crystal & symmetry & theory & shear modulus [GPa] & Young's modulus [GPa] \\
\hline
CuFeScO4 & P2/m, No. 10 & r2SCAN+U & 60 & 162 \\
TlInO4H2 & R-3m & r2SCAN+rVV10 & 31 & 88 \\